α-cristobalite SiO2(101) surface with 4.9 Cl atoms per nm², surface Cl atom (bonded to Si; level with the surface's top heavy atom; one of 4 alike) by r2SCAN on r2SCAN+rVV10 geometries → ground-state Bader charge of Cl -0.75 e, atoms-in-molecules (AIM) charge on Cl with the core vacancy present and its charge counted 0.06 e
(-111)-oriented monoclinic HfO2 after surface hydroxylation (2.3 × 10¹⁴ terminal and 2.3 × 10¹⁴ bridging OH groups/cm²), Cl atom (bonded to Al) of intact adsorbed AlCl3, adsorbed at a surface density of 0.76 × 10¹⁴ per cm² by r2SCAN on r2SCAN+rVV10 geometries → ground-state Bader charge of Cl -0.82 e, atoms-in-molecules (AIM) charge on Cl with the core vacancy present and its charge counted 0.02 e, number of electrons gained by the adsorbate on core-hole formation from Bader analysis, which overestimates the charge transfer 0.15
pristine Ru(0001), Cl atom (bonded to 3 Ru of the surface) of reacted SiCl2 (split into ClSi (on Ru) and Cl (on Ru)), adsorbed at a surface density of 0.99 × 10¹⁴ per cm² by r2SCAN on r2SCAN+rVV10 geometries (remark: other products may be lower) → ground-state Bader charge of Cl -0.46 e, atoms-in-molecules (AIM) charge on Cl with the core vacancy present and its charge counted -0.03 e, number of electrons gained by the adsorbate on core-hole formation from Bader analysis, which overestimates the charge transfer 0.61
bare Si(100), with buckled dimers (p(2×2)), Cl atom (bonded to Si of the surface; 1.7 Å above the adsorbate-free surface's top heavy atom; one of 2 alike) of reacted InCl3 (split into In (on Si) and 3 × Cl (on Si)), coverage 0.85 per nm² by r2SCAN on r2SCAN+rVV10 geometries (remark: other products may be lower) → ground-state Bader charge of Cl -0.77 e, atoms-in-molecules (AIM) charge on Cl with the core vacancy present and its charge counted -0.04 e, number of electrons gained by the adsorbate on core-hole formation from Bader analysis, which overestimates the charge transfer 0.22, initial-state Cl 2p3/2 CLS range over like atoms (max − min) 0.11 eV